When La4PtS7 (No. 12) is calculated with DFT (r2SCAN), the mean La Bader volume is 21.2 Å³, the mean Pt Bader volume is 23.7 Å³ and the mean S Bader volume is 27.3 Å³.
We ran DFT (r2SCAN) on SrIrF6 (No. 148) and found that its mean Sr Bader volume is 17.9 Å³, its mean Ir Bader volume is 12.2 Å³ and its mean F Bader volume is 16.1 Å³.
We ran r2SCAN+U+rVV10 on Cs3Cr2SnCl9 (No. 5) and found that its mean Cs Bader volume is 36.9 Å³, its mean Cr Bader volume is 11.6 Å³, its mean Sn Bader volume is 21.0 Å³ and its mean Cl Bader volume is 30.2 Å³.
We ran DFT (r2SCAN) on BaAg4Zn4 (No. 87) and found that its mean Ba Bader volume is 31.2 Å³, its mean Ag Bader volume is 21.2 Å³ and its mean Zn Bader volume is 18.7 Å³.
We ran r2SCAN+rVV10 on Cs3PmEr2S6 (C2/m) and found that its mean Cs Bader volume is 34.9 Å³, its mean Pm Bader volume is 18.5 Å³, its mean Er Bader volume is 15.1 Å³ and its mean S Bader volume is 31.9 Å³.
When C13H14Cl2N2O2RuS (P-1) is calculated with r2SCAN+rVV10, the mean Cl Bader volume is 31.7 Å³.
When Sc4HfSb5 (No. 71) is calculated with r2SCAN+rVV10, the mean Sc Bader volume is 12.1 Å³, the mean Hf Bader volume is 16.2 Å³ and the mean Sb Bader volume is 36.7 Å³.
We ran r2SCAN+rVV10 on C15H11NO4 (P-1) and found that its mean C Bader volume is 9.6 Å³, its mean H Bader volume is 5.7 Å³, its mean O Bader volume is 16.2 Å³ and its mean N Bader volume is 10.7 Å³.
We ran DFT (r2SCAN) on Ta2VSb (Ama2) and found that its mean Ta Bader volume is 17.1 Å³, its mean V Bader volume is 12.3 Å³ and its mean Sb Bader volume is 22.4 Å³.
We ran DFT (r2SCAN) on V2FePt2 (No. 12) and found that its mean V Bader volume is 9.9 Å³, its mean Fe Bader volume is 11.9 Å³ and its mean Pt Bader volume is 19.3 Å³.
We ran r2SCAN+rVV10 on AgSBr3 (P-1) and found that its mean Ag Bader volume is 18.7 Å³, its mean S Bader volume is 23.4 Å³ and its mean Br Bader volume is 31.8 Å³.
When FrRbTeF6 (P3) is calculated with DFT (r2SCAN), the mean Fr Bader volume is 39.2 Å³, the mean Rb Bader volume is 26.1 Å³, the mean Te Bader volume is 14.2 Å³ and the mean F Bader volume is 15.6 Å³.
We ran DFT (r2SCAN) on pyrite FeS2 and found that its mean Fe Bader volume is 9.2 Å³ and its mean S Bader volume is 15.1 Å³.
When Cu5ZnP (No. 123) is calculated with DFT (r2SCAN), the mean Cu Bader volume is 12.1 Å³, the mean Zn Bader volume is 12.3 Å³ and the mean P Bader volume is 15.1 Å³.
When Ru2ZnSi (No. 63) is calculated with DFT (r2SCAN), the mean Ru Bader volume is 16.4 Å³, the mean Zn Bader volume is 11.2 Å³ and the mean Si Bader volume is 9.4 Å³.
When ZrTaS4 (No. 10) is calculated with r2SCAN+rVV10, the mean Zr Bader volume is 12.2 Å³, the mean Ta Bader volume is 12.3 Å³ and the mean S Bader volume is 25.3 Å³.